Computed values

According to r2SCAN meta-GGA, Ta_Zr (12-fold site) in tetragonal Zr5Te4 (I4/m) (10% Ta-doped) has a density of electronic states g(E) within roughly 0.4 eV on either side of the Fermi level of 0.533 states/eV per atom.